With PET-OMat-S (machine-learned potential), we obtain for BaSr3Zn2 (P4mm, No. 99) a C44 of 9.54 GPa, a polycrystalline Poisson's ratio ν (Hill average) of 0.213, a longitudinal wave speed c_L in a polycrystal of 2.857 km s⁻¹, a S-wave velocity of the polycrystalline material of 1.726 km s⁻¹ and an elastic Debye temperature θ_D of 167.3 K.

Calculations on Nb6FeAs2 (P-62m, No. 189) with SevenNet-0 (machine-learned potential) yield a C44 of 22.26 GPa, a polycrystalline Poisson's ratio ν (Hill average) of 0.425, a longitudinal wave speed c_L in a polycrystal of 4.989 km s⁻¹, a S-wave velocity of the polycrystalline material of 1.804 km s⁻¹ and an elastic Debye temperature θ_D of 238.9 K.

With PET-OMat-S (machine-learned potential), we obtain for HfPdNi (I4mm, No. 107) a C44 of 51.69 GPa and a polycrystalline Poisson's ratio ν (Hill average) of 0.365.

Calculations on CoAuCuSn3 (P-3m1, No. 164) with PET-OMat-S (machine-learned potential) yield a C44 of 43.26 GPa, a polycrystalline Poisson's ratio ν (Hill average) of 0.343, a longitudinal wave speed c_L in a polycrystal of 3.677 km s⁻¹, a S-wave velocity of the polycrystalline material of 1.797 km s⁻¹ and an elastic Debye temperature θ_D of 222.4 K.

With EAM (force field), we obtain for Ag4Cu5 (P3m1, No. 156) a C44 of 30.89 GPa and a polycrystalline Poisson's ratio ν (Hill average) of 0.373.

With PET-OMat-S (machine-learned potential), we obtain for MnFe6Pt2Ni (P4mm, No. 99) a C44 of 96.23 GPa and a polycrystalline Poisson's ratio ν (Hill average) of 0.330.

With PET-MAD-S 1.6+D3(BJ) (machine-learned potential), we obtain for K3YCl6 (R-3) a C44 of 5.18 GPa, a polycrystalline Poisson's ratio ν (Hill average) of 0.355, a longitudinal wave speed c_L in a polycrystal of 3.352 km s⁻¹, a S-wave velocity of the polycrystalline material of 1.587 km s⁻¹ and an elastic Debye temperature θ_D of 167.6 K.

With PET-OMat-S (machine-learned potential), we obtain for NbRhAl2 (Cmmm, No. 65) a C44 of 105.1 GPa, a polycrystalline Poisson's ratio ν (Hill average) of 0.286, a longitudinal wave speed c_L in a polycrystal of 6.271 km s⁻¹, a S-wave velocity of the polycrystalline material of 3.434 km s⁻¹ and an elastic Debye temperature θ_D of 459.9 K.

Calculations on Au2Cu3InSn6 (P-3m1, No. 164) with PET-OMat-S (machine-learned potential) yield a C44 of 22.11 GPa, a polycrystalline Poisson's ratio ν (Hill average) of 0.374, a longitudinal wave speed c_L in a polycrystal of 3.210 km s⁻¹, a S-wave velocity of the polycrystalline material of 1.441 km s⁻¹ and an elastic Debye temperature θ_D of 171.7 K.

Calculations on TiGaAl (I41/amd, No. 141) with PET-OMat-S (machine-learned potential) yield a C44 of 73.95 GPa, a polycrystalline Poisson's ratio ν (Hill average) of 0.224, a longitudinal wave speed c_L in a polycrystal of 6.227 km s⁻¹, a S-wave velocity of the polycrystalline material of 3.714 km s⁻¹ and an elastic Debye temperature θ_D of 486.7 K.

With DFT-PBEsol, we obtain for Ni4Cu3Zn (I4/mmm) a C44 of 142.8 GPa, a polycrystalline Poisson's ratio ν (Hill average) of 0.360, a longitudinal wave speed c_L in a polycrystal of 5.400 km s⁻¹, a S-wave velocity of the polycrystalline material of 2.523 km s⁻¹ and an elastic Debye temperature θ_D of 380.8 K.

Calculations on Be2SnSiSb4 (I-4, No. 82) with DFT-r2SCAN yield a C44 of 46.18 GPa, a polycrystalline Poisson's ratio ν (Hill average) of 0.224, a longitudinal wave speed c_L in a polycrystal of 4.592 km s⁻¹, a S-wave velocity of the polycrystalline material of 2.739 km s⁻¹ and an elastic Debye temperature θ_D of 302.9 K.

With DFT-r2SCAN, we obtain for Sr2AuP (R3m, No. 160) a C44 of 15.13 GPa, a polycrystalline Poisson's ratio ν (Hill average) of 0.282, a longitudinal wave speed c_L in a polycrystal of 3.245 km s⁻¹, a S-wave velocity of the polycrystalline material of 1.789 km s⁻¹ and an elastic Debye temperature θ_D of 187.2 K.

Calculations on LaAgGa2Al (I-4m2, No. 119) with SevenNet-0 (machine-learned potential) yield a C44 of 16.73 GPa, a polycrystalline Poisson's ratio ν (Hill average) of 0.395, a longitudinal wave speed c_L in a polycrystal of 3.771 km s⁻¹, a S-wave velocity of the polycrystalline material of 1.572 km s⁻¹ and an elastic Debye temperature θ_D of 192.1 K.

With MACE-MPA-0 (machine-learned potential), we obtain for Ba2Sr2Au2O (I4/mmm, No. 139) a C44 of 5.30 GPa, a highest phonon frequency at q = 0 for the cell used in the calculation of 216.1 cm⁻¹, a polycrystalline Poisson's ratio ν (Hill average) of 0.357, a longitudinal wave speed c_L in a polycrystal of 2.603 km s⁻¹, a S-wave velocity of the polycrystalline material of 1.228 km s⁻¹ and an elastic Debye temperature θ_D of 128.2 K.

Calculations on SrNi2Ge (R-3m, No. 166) with PET-OMat-S (machine-learned potential) yield a C44 of 14.54 GPa, a polycrystalline Poisson's ratio ν (Hill average) of 0.308, a longitudinal wave speed c_L in a polycrystal of 4.291 km s⁻¹, a S-wave velocity of the polycrystalline material of 2.258 km s⁻¹ and an elastic Debye temperature θ_D of 279.8 K.

Calculations on Rh2Pd3 (R-3m, No. 166) with PET-OMat-S (machine-learned potential) yield a C44 of 53.85 GPa, a polycrystalline Poisson's ratio ν (Hill average) of 0.334, a longitudinal wave speed c_L in a polycrystal of 4.829 km s⁻¹, a S-wave velocity of the polycrystalline material of 2.409 km s⁻¹ and an elastic Debye temperature θ_D of 328.0 K.

With PET-OMat-S (machine-learned potential), we obtain for CoPd2PtSe6 (R-3, No. 148) a C44 of 22.17 GPa, a highest phonon frequency at q = 0 for the cell used in the calculation of 221.2 cm⁻¹, a formation energy referenced to the R-3 phases of CoPd3Se6 and CoPt3Se6 of 28.20 meV atom⁻¹, a polycrystalline Poisson's ratio ν (Hill average) of 0.300, a longitudinal wave speed c_L in a polycrystal of 3.223 km s⁻¹ and a S-wave velocity of the polycrystalline material of 1.722 km s⁻¹.

With SevenNet-0 (machine-learned potential), we obtain for Ni2HfGe2 (I4/mmm, No. 139) a C44 of 31.20 GPa, a polycrystalline Poisson's ratio ν (Hill average) of 0.424, a longitudinal wave speed c_L in a polycrystal of 4.436 km s⁻¹, a S-wave velocity of the polycrystalline material of 1.611 km s⁻¹ and an elastic Debye temperature θ_D of 222.0 K.

With PET-MAD-S 1.6 (machine-learned potential), we obtain for Ca3PtAl3Sn2 (P-62m, No. 189) a C44 of 56.86 GPa, a polycrystalline Poisson's ratio ν (Hill average) of 0.228, a longitudinal wave speed c_L in a polycrystal of 4.759 km s⁻¹, a S-wave velocity of the polycrystalline material of 2.824 km s⁻¹ and an elastic Debye temperature θ_D of 329.1 K.

With MACE-MPA-0 (machine-learned potential), we obtain for Sr2RhZn (R3m, No. 160) a C44 of 6.70 GPa, a polycrystalline Poisson's ratio ν (Hill average) of 0.289, a longitudinal wave speed c_L in a polycrystal of 2.944 km s⁻¹, a S-wave velocity of the polycrystalline material of 1.604 km s⁻¹ and an elastic Debye temperature θ_D of 166.1 K.

Calculations on CrPt4 (I4/m) with PET-OMat-S (machine-learned potential) yield a C44 of 107.9 GPa, a polycrystalline Poisson's ratio ν (Hill average) of 0.330, a longitudinal wave speed c_L in a polycrystal of 4.151 km s⁻¹, a S-wave velocity of the polycrystalline material of 2.093 km s⁻¹ and an elastic Debye temperature θ_D of 283.0 K.

With SevenNet-l3i5 (machine-learned potential), we obtain for Y3Zn2Ga (C2/m) a C44 of 19.90 GPa, a polycrystalline Poisson's ratio ν (Hill average) of 0.339, a longitudinal wave speed c_L in a polycrystal of 4.082 km s⁻¹, a S-wave velocity of the polycrystalline material of 2.013 km s⁻¹ and an elastic Debye temperature θ_D of 236.7 K.

Calculations on Ti2CuAl4 (R3m, No. 160) with PET-MAD-S 1.6 (machine-learned potential) yield a C44 of 35.68 GPa, a polycrystalline Poisson's ratio ν (Hill average) of 0.358, a longitudinal wave speed c_L in a polycrystal of 5.781 km s⁻¹, a S-wave velocity of the polycrystalline material of 2.717 km s⁻¹ and an elastic Debye temperature θ_D of 364.2 K.

With MACE-MPA-0 (machine-learned potential), we obtain for Ca2Pd3Si (R-3m, No. 166) a C44 of 29.45 GPa and a polycrystalline Poisson's ratio ν (Hill average) of 0.310.

With PET-MAD-S 1.6 (machine-learned potential), we obtain for Y4Au5In (P4/mmm, No. 123) a C44 of 24.38 GPa, a polycrystalline Poisson's ratio ν (Hill average) of 0.340, a longitudinal wave speed c_L in a polycrystal of 3.213 km s⁻¹, a S-wave velocity of the polycrystalline material of 1.582 km s⁻¹ and an elastic Debye temperature θ_D of 186.5 K.

Calculations on YGaSe2 (R-3m, No. 166) with DFT-PBEsol yield a C44 of 38.61 GPa, a polycrystalline Poisson's ratio ν (Hill average) of 0.222, a longitudinal wave speed c_L in a polycrystal of 3.973 km s⁻¹, a S-wave velocity of the polycrystalline material of 2.375 km s⁻¹ and an elastic Debye temperature θ_D of 267.7 K.

Calculations on SrPtO3 (R-3, No. 148) with SevenNet-0 (machine-learned potential) yield a C44 of 32.77 GPa, a polycrystalline Poisson's ratio ν (Hill average) of 0.435, a longitudinal wave speed c_L in a polycrystal of 4.034 km s⁻¹, a S-wave velocity of the polycrystalline material of 1.363 km s⁻¹ and an elastic Debye temperature θ_D of 189.9 K.

With DFT-PBEsol, we obtain for ScPtNiSn (F-43m, No. 216) a C44 of 65.15 GPa and a polycrystalline Poisson's ratio ν (Hill average) of 0.411.

With DFT-PBEsol, we obtain for TlGaSe2 (thallium gallium diselenide) (I4/mcm, No. 140) a C44 of 15.29 GPa, a polycrystalline Poisson's ratio ν (Hill average) of 0.286, a longitudinal wave speed c_L in a polycrystal of 2.792 km s⁻¹, a S-wave velocity of the polycrystalline material of 1.528 km s⁻¹ and an elastic Debye temperature θ_D of 172.9 K.

Calculations on HfMoCN (P31m, No. 157) with MACE-MPA-0 (machine-learned potential) yield a C44 of 44.94 GPa and a polycrystalline Poisson's ratio ν (Hill average) of 0.369.

With GFN1-xTB (tight binding), we obtain for Si4GeSn3 (P3m1, No. 156) a C44 of 20.14 GPa, a polycrystalline Poisson's ratio ν (Hill average) of 0.339 and a Vickers hardness (empirical model) of 3.593 GPa.